Computed values

1. Mg2PtSi2 (C2/m): r2SCAN Pt 5d orbital occupancy per atom 9.1, Pt 5d-band center vs. E_F (occupied states) -4.63 eV, Si 3p orbital occupancy per atom 3.5, Si 3p-band center vs. E_F (occupied states) -3.81 eV
2. CaPt2As2 (#129): r2SCAN mean Bader basin volume V_Bader of Ca 13.8 Å³, mean Bader basin volume V_Bader of Pt 22.8 Å³, mean Bader basin volume V_Bader of As 18.4 Å³
3. Sr2PtAuN (#123): r2SCAN shear modulus 35.7 GPa, Young's modulus 92.3 GPa, Poisson's ratio σ 0.29, ρ 8.67 g/cm3, inverse volume compressibility 67.5 GPa, universal elastic anisotropy (A_U) 1.5
4. MgPd4P2 (#65): r2SCAN NN P–P separation 2.15 Å, nearest-neighbour bond length d(Pd–P) 2.31 Å, nearest-neighbour bond length d(Mg–Pd) 2.91 Å
5. Y2MoSiO8 (#82): r2SCAN (remark: elastically unstable) ρ 5.12 g/cm3
6. Sr2FeSnO6 (#225): r2SCAN+U O 2p orbital occupancy per atom 5.2, O 2p-band center vs. E_F (occupied states) -2.47 eV
7. FeP2O7 (P21): r2SCAN+U distance to the convex hull 96 meV atom⁻¹, ρ 2.81 g/cm3
8. HgS (#136): r2SCAN+rVV10 Hg 5d orbital occupancy per atom 9.9, Hg 5d-band center vs. E_F (occupied states) -6.50 eV, S 3p orbital occupancy per atom 5.0, S 3p-band center vs. E_F (occupied states) -2.73 eV